Computed values

| Crystal | System | Functional | Remark | Overall barrier (largest rise from any state to a later one, desorption included) [eV] |
|---|---|---|---|---|
| otherwise H-covered Si(110) | reaction SnH3* + H* → SnH2* + H2(g) (elimination from an adsorbed fragment; the group's H leaves with the other site's H) at two bonded surface atoms (Si-SnH3 and Si-H), 1.25 nm² cell | RPBE//r²SCAN+rVV10 | not checked against measurements; the path ends above the lowest product, and the step's own rise may be far lower; the path's product lies well above the lowest | 1.78 |